Hg3IBr5 (Cmc21, No. 36) / r2SCAN+rVV10 / rigidity modulus 6 GPa / Young's modulus of elasticity 15 GPa